SiH3(NiPr2) adsorbed on hydroxylated anatase TiO2(001) with 4.7 × 10¹⁴ terminal OH per cm², intact molecule, surface coverage 0.78 nm^-2
functional: r2SCAN+rVV10
remark: the real surface's reconstruction is left out
length of the shortest O-H···N H-bond, measured from the surface H atom to the acceptor: 1.55 angstrom
largest change in Si-N bond length on adsorption: 0.054 angstrom
largest change in C-N bond length on adsorption: 0.030 angstrom

N2 adsorbate on hydroxylated rutile SnO2(110) with surface densities of 4.7 nm⁻² terminal OH and 4.7 nm⁻² bridging OH, intact molecule, surface coverage 0.78 nm^-2
functional: r2SCAN+rVV10
length of the shortest O-H···N H-bond, measured from the surface H atom to the acceptor: 2.38 angstrom
maximum change in N–N bond length upon adsorption: 0.000 angstrom

H2O adsorbed on AlN(10-10), with one NH2 on each top Al and one H on each top N, coverage 1.08 per nm², intact
functional: r2SCAN+rVV10
min. d(H···N), H-bond with the adsorbed molecule's O-H as the donor: 1.99 angstrom
largest change in O-H bond length on adsorption: 0.023 angstrom

hexafluorobutadiene adsorbed on hydroxylated α-Al2O3(0001), with 15.3 bridging OH per nm², intact molecule, surface coverage 0.73 nm^-2
functional: r2SCAN+rVV10
length of the shortest O-H···F H-bond, measured from the surface H atom to the acceptor: 2.15 angstrom

H2O2 adsorbed on silanol-terminated α-quartz SiO2(0001), 9.7 geminal Si–OH nm⁻², intact molecule, surface coverage 0.70 nm^-2
functional: r2SCAN+rVV10
d_min(H···O) for O-H···O hydrogen bonds donated by the surface: 1.67 angstrom
largest change in O-H bond length on adsorption: 0.025 angstrom
maximum change in O–O bond length upon adsorption: 0.002 angstrom

SiMe2(NMe2)2 adsorbed on TiN(111), with a full layer of O in the places of the next N, and H on one O in three, intact molecule, surface coverage 1.08 nm^-2
functional: r2SCAN+rVV10
remark: an idealized termination; at best metastable, as a reacted form is lower in r2SCAN+rVV10
length of the shortest O-H···N H-bond, measured from the surface H atom to the acceptor: 1.51 angstrom
largest change in Si-N bond length on adsorption: 0.070 angstrom
largest change in C-N bond length on adsorption: 0.030 angstrom
largest change in Si-C bond length on adsorption: -0.017 angstrom

H2O on 4H-polytype SiC(0001) whose top Si atoms each carry one OH, intact molecule, surface coverage 1.02 nm^-2
functional: r2SCAN+rVV10
remark: an idealized termination
d_min(H···O) for O-H···O hydrogen bonds donated by the surface: 1.62 angstrom
largest change in O-H bond length on adsorption: 0.015 angstrom

HCOOH on Si(100)-(2×1) where every dimer carries one OH on one atom and one H on the other, the OH always on the same side of the row, intact molecule, surface coverage 0.85 nm^-2
functional: r2SCAN+rVV10
remark: at best metastable, as a reacted form is lower in r2SCAN+rVV10
shortest H-bond length, O-H···O, measured from the adsorbate's H to the acceptor O: 1.63 angstrom
largest change in C-O bond length on adsorption: -0.036 angstrom
largest change in O-H bond length on adsorption: 0.034 angstrom
largest change in C-H bond length on adsorption: 0.001 angstrom

HfCp2Cl2 adsorbed on β-Si3N4(0001) with 6.0 F and 6.0 NH per nm², intact molecule, surface coverage 0.67 nm^-2
functional: r2SCAN+rVV10
length of the shortest N-H···Cl H-bond, measured from the surface H atom to the acceptor: 2.57 angstrom
largest change in Hf-Cl bond length on adsorption: 0.028 angstrom
largest change in Hf-C bond length on adsorption: -0.018 angstrom

HCl adsorbed on chlorinated monoclinic HfO2(-111), with 2.3 terminal Cl and 6.9 bridging Cl per nm², coverage 0.76 per nm², intact
functional: r2SCAN+rVV10
shortest H-bond length, Cl-H···Cl, measured from the adsorbate's H to the acceptor Cl: 2.26 angstrom
largest change in Cl-H bond length on adsorption: 0.019 angstrom

MeSO3H adsorbed on amorphous Si2N2O with 1.7 NH2, 3.4 OH and 3.4 NH per nm², intact molecule, surface coverage 0.85 nm^-2
functional: r2SCAN+rVV10
remark: one small patch, and a learned potential made the glass; the surface is metastable, as it has a lower form; at best metastable, as a reacted form is lower in r2SCAN+rVV10
shortest H-bond length, O-H···O, measured from the adsorbate's H to the acceptor O: 1.56 angstrom
largest change in S-O bond length on adsorption: -0.049 angstrom
largest change in O-H bond length on adsorption: 0.048 angstrom